DFT results

LDA on r2SCAN+rVV10 geometries predicts that Nb-for-Ti substitution at the (100) 180° domain wall of tetragonal PbTiO$_3$ (epitaxially strained to SrTiO$_3$ (a and b fixed), charge state q = +1, defect at fractional coordinates (0.5, 0.5, 0.5) of the non-polar parent cell, one defect per 145 Å² of wall) (remark: not checked against measurements; uncorrected for its images' field, which can attract the wall) has an E$_b$ to the domain wall (positive if attractive) of 0.031 eV and an absolute difference in defect energy between the two domains of 0.001 eV.
r2SCAN-D4//ωB97X-D3(BJ) predicts that electron-impact ion-pair formation from gas-phase SnHF$_2$ giving SnHF⁺ and F⁻ (remark: not checked against measurements) has a thermochemical reaction threshold ΔE(0 K) of 9.64 eV.
r2SCAN ΔSCF on r2SCAN+rVV10 geometries predicts that a C atom (bonded to 3 H and N) of intact adsorbed MeNH2 on clean Si(100)-p(2×2) with buckled dimers (coverage 0.85 × 10¹⁴ cm⁻²) (remark: not checked against measurements) has a core-level C 1s binding-energy shift (relative to C bonded to 3 H and N in gaseous MeNH2) of 0.11 eV, an initial-state part of the C 1s shift (relative to C bonded to 3 H and N in gaseous MeNH2) of 2.29 eV and a final-state (screening) part of the C 1s shift (relative to C bonded to 3 H and N in gaseous MeNH2) of -2.18 eV.
ωB97M-V without VV10//ωB97X-D3(BJ) predicts that gaseous GaMe3(NH3) (name: amminetrimethylgallium) (remark: not checked against measurements) has an electronic contribution to the mean static polarizability of 12.3 Å3.
RPBE//rev-vdW-DF2 gives the elementary step CH$_2$C(O)CHC(C)O* + * → CH$_2$C(O)CHCO* + C* on Ru(0001) an energy barrier for the surface reaction from the adsorbed initial state of 0.62 eV.
PBEsol on r2SCAN+rVV10 geometries predicts that a shorted capacitor of polar (Pca21) ZrO2 (111) between N-ended MoN(0001) electrodes (6 cation planes thick, NiAs-type MoN strained to fit the film, abrupt single-domain model, polarization counted from cubic fluorite) (remark: the same calculation in HSE06 missed its lab check; an electrode reconstructed; the film became distorted at an interface) has an electron barrier height for polarization directed away from the interface of 2.51 eV, an n-type SBH (polarization into the interface) of 2.25 eV, a p-type Schottky barrier with polarisation pointing away from the interface of 1.34 eV and a hole barrier height for polarization directed toward the interface of 1.59 eV.
ωB97X-D3(BJ) gives gaseous GeH3(NH2)⁺ (doublet, cation of: aminogermane) a zero-point energy correction of 1.300 eV, a lowest harmonic vibrational wavenumber of 79 cm⁻¹ and a highest harmonic vibrational frequency of 3550 cm⁻¹.
DFT (r2SCAN) gives a S atom occupying a N lattice site (SN) in β-silicon nitride (defect charge -3, N site with CN = 3, host d(N–Si) = 1.73–1.74 Å) (remark: such values missed their lab check; the frozen core may make Si's shifts 10 to 20% too large) a Si 2p binding energy shift relative to defect-free bulk in the initial-state approximation (single atom 1.4 Å from the defect centre) of -1.86 eV, a Si 2p ΔBE (initial state, defective minus perfect crystal, 2-atom average at 2.1 Å from the defect center) of -2.37 eV, a Si 2p binding energy shift relative to defect-free bulk in the initial-state approximation (single atom 2.5 Å from the defect centre) of -1.35 eV and a Si 2p binding energy shift relative to defect-free bulk in the initial-state approximation (single atom 3.9 Å from the defect centre) of -1.06 eV.
ωB97M-V//r2SCAN+rVV10 gives GaMe3 adsorbed on α-quartz SiO2(0001) with 9.7 geminal silanols per nm² (coverage 0.70 per nm², intact) (remark: the same calculation in r2SCAN+rVV10 missed its lab check) an adsorption energy (negative if bound) of -0.68 eV.
hybrid DFT (HSE06) gives wurtzite AlN with Sr on 12.5% of the cation sites and Zr on 12.5% of the cation sites (stress-free, one quasi-random Al36Sr6Zr6N48 cell) a static dielectric tensor component ε$_{11}$ = ε$_{22}$ at constant strain (3 ∥ c) of 10.17 and a static dielectric constant along c at fixed strain of 12.20.
LAK on r2SCAN geometries gives an O atom (bonded to 1 In and 3 Zn; 2.76 Å from the defect) at an O vacancy holding two H (charge +2; as one H on metal and a hydroxyl; the missing O was bonded to 2 In and 2 Zn; nearest metals Zn at 1.8 Å, Zn at 2.3 Å, In at 2.5 Å, In at 2.6 Å and Zn at 2.8 Å) in indium zinc oxide (amorphous, 1 In per 3 Zn) (remark: such values missed their lab check; a learned potential made the glass; the sign means little, as η is near 1) an oxygen-17 quadrupolar coupling C_Q of 0.99 MHz.
r2SCAN+rVV10 predicts that one HCl molecule in fluorosilicate glass (SiOF) with 7% F (modelled as Si36F8O68) (at one cell's bottleneck, in a ring of 11 Si and 11 O atoms, centred 1.74 Å from the nearest atom of the undisturbed glass, closest contact H to O 1.82 Å, at the transition state) (remark: the glass is a bond-switching model) has a q$_{Bader}$(molecule) of 0.01 e, a bond length of the molecule of 1.290 Å, a Δr$_{max}$ of the host atoms of 1.01 Å and a glass-network distortion energy ΔE$_{dist}$ of 0.68 eV.